Calculated properties

compound, space group, system, theory, remark, electron effective mass m* [mₑ], measured
trigonal Cd2SSe, "P3m1, No. 156", +3.38% shear strain between [11-20] and [1-100], GGA-PBEsol, -, 0.08, -
CaPb3Ge2O8, C2, -1% uniaxial strain along [010], r2SCAN+SOC, -, 1.27, -
rhombohedral Sc2In2BN5, "R3m, No. 160", -, GGA-PBEsol, -, 0.35, -
trigonal Sn3HfS3Se5, "P3m1, No. 156", -, r2SCAN+rVV10, -, 0.52, -
monoclinic RbIBr, "Cm, No. 8", on the lattice of CsIBr, r²SCAN, doubtful, 0.91, -
monoclinic silver aluminum gallium telluride (Ag4AlGa3Te8), "C2, No. 5", -, GGA-PBEsol, -, 0.05, -
tetragonal tantalum iridium antimonide (Ta4Ir5Sb5), "I-4, No. 82", -, r²SCAN, -, 0.58, -
ZnS, P3m1, +2% biaxial strain in the (10-10) plane, LDA, -, 0.15, unstrained ZnS (hexagonal (C6v)): electron mass 0.28 m_e (single crystal)